Calculated properties

orthorhombic LaScO3(100) grown on cubic BP(110) was studied in r2SCAN+rVV10 with HSE06 band edges, where its valence band offset E_v(film) − E_v(substrate) equals -3.04 eV and its conduction band offset E_c(film) − E_c(substrate) equals 0.85 eV.
Within r2SCAN+rVV10 with HSE06 band edges, CuZn(110) on diamond-structured C(111) is found to have a Schottky barrier height for electrons of 3.65 eV.
Within r2SCAN+rVV10 with HSE06 band edges, monoclinic PbTi3O7(100) grown on tetragonal MgF2(100) is found to have a valence band offset E_v(film) − E_v(substrate) of 4.70 eV and a conduction band offset E_c(film) − E_c(substrate) of -1.65 eV.
Fm-3m CaO(100) on I4/mcm Ba3SiO5(110) was studied in r2SCAN+rVV10, where its separation work equals 0.78 J/m2, its minimum distance across the interface d_min equals 2.31 Å and its interfacial dipole shift equals 0.48 eV.
amorphous La0.9Hf0.1O0.94N0.4 on Ge was studied in dielectric-dependent PBE0 (remark: a learned potential made the glass; this method failed its lab check), where its calculated E_g,ins equals 3.082 eV.
Within r2SCAN+rVV10, Bi(0001) on ZnO(10−10) (wurtzite structure) (remark: this method failed a lab check: a work of adhesion's change between two substrates) is found to have an ideal work of separation (W_sep) of 0.57 J/m2 and a metal–substrate work of adhesion W_a (not exceeding 2σ_metal) of 0.57 J/m2.
Within r2SCAN, a-HfSiO4 with a NiRe metal gate (remark: a learned potential made the glass; this method failed a lab check: effective work function on HfO₂) is found to have an effective work function of the metal on the dielectric of 4.482 eV.
I4/mmm NbPd3(001) on Pnma Na2S5(011) was studied in r2SCAN+rVV10, where its minimum distance across the interface d_min equals 2.40 Å and its interfacial dipole shift equals 0.39 eV.
1L-MoxW1−xSe2 (x = 0.75)/1L-WTeSe was studied in r2SCAN+rVV10, where its interface binding energy equals 17.45 meV Å⁻², its interlayer distance equals 3.535 Å and its dipole-induced potential step at the interface equals 0.001 eV.
Zn(0001) on baddeleyite-structured HfO2(−111) was studied in r2SCAN+rVV10 with HSE06 band edges, where its Schottky barrier height for electrons equals 1.64 eV.
Within HSE06, As in place of Ge or Si at the interface of CoSi2(001) on Si0.5Ge0.5(001) (1.62×10¹⁴ per cm²) (remark: a nearly equal site gives another shift; the contact is strongly strained; an idealized interface; the same calculation in r2SCAN failed its lab check) is found to have an energy to transfer the dopant from the Si0.5Ge0.5 interior to the interface of -0.85 eV, an energy to transfer the dopant from the CoSi2 interior to the interface of -0.54 eV and an impurity energy difference (CoSi2 bulk minus Si0.5Ge0.5 bulk) of -0.31 eV.
Within HSE06 with spin–orbit coupling, the ZnSe/MgS1−xSex (x = 0.1875) interface, coherently strained to (001)-oriented ZnSe is found to have a conduction band offset E_c(second layer) − E_c(first layer) of 0.474 eV, a valence band offset E_v(first layer) − E_v(second layer) of 1.306 eV, a calculated energy gap of the first layer of 2.323 eV and a calculated energy gap of the second layer of 4.103 eV.